Compound & System & Method & Remark & Result \\
\hline
one V atom on substrate-free monolayer 1H-MoS2 with one vacant Mo site & - & rev-vdW-DF2 on r2SCAN+rVV10 geometries & not checked against measurements; a trap on the path costs more to leave; leaving the opening costs more; this method shows no barrier at that structure & Eb for penetration through the sheet, from the landing site -0.02 eV \\
amorphous HfO2 with 6.7 F/nm² & reaction Hf* + 4 F* + 3 SiBr4(g) → Hf vacancy + HfFBr3(g) + 3 SiFBr3(g) at a top Hf atom (originally bonded to 5 F and 1 O), 1.19 nm^2 surface supercell & rev-vdW-DF2//r2SCAN+rVV10 & r2SCAN+rVV10 missed its lab check on which materials etch; one patch of a glass that a learned potential made; the surface is metastable, as it has a lower form & net reaction energy per atom removed 2.62 eV \\